Computed values

According to r2SCAN, dicobalt boride (001) (I4/mcm, no. 140) has a specific surface energy of 2.8 J m⁻².
According to r2SCAN, the (110) surface of Sr16PbBi7PtSc7O48 (P-1) has a specific surface energy of 1.2 J m⁻².
According to r²SCAN+rVV10, MoCuCd6As16 (I222) has a maximum on-site magnetic moment of 0.79 μB, a magnetisation μ_0M of 0.00 T and a magnetic energy difference ΔE = E_other − E_FM (lowest-energy other order) of -3 meV per magnetic atom.
At the an optimally tuned hybrid with spin-orbit coupling level, SrAgSeF (P4/nmm, no. 129) shows a calculated band-gap energy of 2.6 eV.
According to r²SCAN+rVV10, CuInZrSe3 (Cmcm) has an enthalpy of formation of -1.0 eV atom⁻¹.
According to r2SCAN, Sm2RuGe (001) (Amm2, no. 38) has a specific surface energy of 0.9 J m⁻².
At the r2SCAN level, a neutral missing N atom in Li13Zn11N12 (P1, no. 1) (N-rich) shows a defect formation energy of 0.2 eV.
At the r2SCAN level, W4Al3B4 (Immm, no. 71) shows a shear modulus of 162 GPa and a Young's modulus E of 401 GPa.
According to r2SCAN, PbCu4Au3O12 (Im-3, no. 204) has a bulk modulus of 186 GPa.
According to r2SCAN, Pt5Cd2AlSi7 (C2/c, no. 15) has an enthalpy of formation of -0.5 eV atom⁻¹.
According to r2SCAN, AlZr2SiSe2 (P-4m2, no. 115) has a bulk modulus of 112 GPa.
At the r2SCAN level, HfTi2Nb2C4As (P63/mmc, no. 194) shows a mean atomic volume of 12 A^3/atom.
According to r²SCAN+rVV10, LaAcO2S (P3m1, no. 156) has an enthalpy of formation of -3.5 eV atom⁻¹.
According to r2SCAN, VCo2Cu (Fm-3m) has a mean atomic volume of 11 A^3/atom.
According to r²SCAN+rVV10, AgCuAuTaTe4 (001) (P-42m, no. 111) has a specific surface energy of 0.5 J m⁻².
According to PBEsol, ZrTa2 (I4/mmm) has a mass per unit volume of 13.10 g cm⁻³, an energy above the convex hull of competing phases of 46 meV atom⁻¹ and a DOS at E_F of 1.37 per eV per atom.
According to r2SCAN, Mo3Al6Si4 (P63/mmc) has a shear modulus of 70 GPa and a Young's modulus E of 180 GPa.
At the r²SCAN+U level, LiMnFeO4 (P4122, no. 91) shows a calculated band-gap energy of 1.9 eV.
According to revTPSS, a He interstitial defect in Sc4Ir7As6 (Im-3m, no. 229) (remark: in a cell of 17 atoms) has a binding energy E_b of one inserted He atom of -2.18 eV and a ΔV on adding one He atom of 6.5 Å³.
At the r2SCAN level, Ca2Ir5Ga2 (R-3m, no. 166) shows a net magnetic moment μ of 0.0 μB per atom.
At the r²SCAN+rVV10 level, Mg7Zn8AlOF31 (Cmm2, no. 35) shows a self-trapped hole (STH) level above E_v of 3.13 eV and an E_ST (hole) of 1.53 eV.
According to r2SCAN, lanthanum oxide fluoride (101) (Pnma, no. 62) has a specific surface energy of 0.9 J m⁻².
At the r2SCAN level, Pd11Sb2As2 (Fd-3m, no. 227) shows a mass per unit volume of 10.93 g cm⁻³, an energy above the convex hull of competing phases of -20 meV atom⁻¹, a crystal binding energy relative to isolated atoms of 4.16 eV atom⁻¹ and a DOS at E_F of 0.48 per eV per atom.
At the r2SCAN level, Hf16Nb17Ge15 (Cm) shows a bulk modulus of 160 GPa.